crystal  symmetry  theory  remark  result
Sm2Zr2O7  Fd-3m  r²SCAN shifted to the HSE06 gap  4f levels left out  zero-frequency electronic refractive index 2.02; high-frequency relative permittivity 4.10; real refractive index (589 nm) 2.06; constringence 40; absorption threshold for vertical transitions at α = 1 μm⁻¹ 5.57 eV; calculated optical absorption onset relative to Eg 0.74 eV
K3NpTi2O8  No. 164  r²SCAN+U  -  distance to the convex hull 81 meV per atom; density ρ 4.12 g/cc
Sc4AuGeO  No. 63  r²SCAN  -  L* 73; CIELAB red-green coordinate a* 0.00; CIE b* 4; chroma C* 4
TlMnPuBr6  No. 163  r²SCAN+U  -  mean atomic volume 36.2 Å^3/atom
C15H12O4  No. 4  r²SCAN+rVV10  -  valence-band separation Ev1 − Ev2 0.00 eV
Hf3Cu2Zn3  No. 189  r²SCAN  -  L* 80; CIELAB red-green coordinate a* 5; CIE b* 2; chroma C* 5
FeVF6  No. 148  r²SCAN+U shifted to the HSE06 gap  -  calculated optical absorption onset relative to Eg 0.17 eV; absorption threshold for vertical transitions at α = 10 μm⁻¹ 2.77 eV; linear absorption coefficient (direct transitions, 589 nm) 0.00 per μm; photovoltaic efficiency limit of a 0.5 μm film from direct optical transitions 7.5 %
CdSc2S4  No. 227  r²SCAN  -  ratio of bulk modulus to shear modulus 2.86; longitudinal elastic wave velocity (vl) 5.66 km/s; transverse speed of sound 2.76 km/s; Debye velocity 3.11 km/s; θD 328 K; κph,min 0.79 W/(m·K)